Computed values

Crystal & Space group & Method & Remark & Formation enthalpy [eV/atom] \\
\hline
tetragonal Ru$_2$NiSi$_6$ & I4/mmm, no. 139 & DFT (PBEsol) & - & -0.39 \\
monoclinic Li$_2$Nb$_4$O$_{11}$ & C2/m, no. 12 & SevenNet-0+D3(BJ) (machine-learned potential) & - & -2.46 \\
orthorhombic FeCoPtNi & Pmmm, no. 47 & DFT (PBE) & doubtful: it includes the strain energy of another functional's geometry & -0.14 \\
TiNbNi4Al2 & R-3m & DFT (PBE) & - & -0.53 \\
Sr4FeMoO8 & Cmmm, No. 65 & PBE+U & - & -2.73 \\
rhombohedral ordered ZnS$_{0.2}$Te$_{0.8}$ & R3m, no. 160 & PET-OMat-S (machine-learned potential) & - & -0.50 \\
tetragonal Ag$_2$In$_2$SnSb & P-4m2, no. 115 & SCAN & doubtful: it includes the strain energy of another functional's geometry & 0.01 \\
La2ZnVO6 & R-3 & PBE+U & - & -3.08 \\
orthorhombic Tb$_8$Gd$_4$Co$_5$Bi & Immm, no. 71 & PBE+U & - & -0.25 \\
tetragonal Ba$_2$TiPbO$_6$ & P4/mmm, no. 123 & MACE-MPA-0 (machine-learned potential) & - & -2.49 \\
rhombohedral ordered Nb$_{0.75}$Ta$_{0.25}$C & R-3m, no. 166 & DFT (PBEsol) & doubtful: it includes the strain energy of another functional's geometry & -0.67 \\
tetragonal K$_2$PbSnBr$_6$ & P4/mmm, no. 123 & DFT (PBE) & - & -1.24 \\